crystal; symmetry; theory; density [g/cm³]; mean distance to the nearest neighbour [Å]; lattice constant a [Å]; lattice constant c [Å]; mean distance from the Na site to its 12 nearest neighbours [Å]
CsNaPb2I6; P4/mmm, No. 123; PBEsol; 4.557; 3.364; 6.236; 12.48; 4.338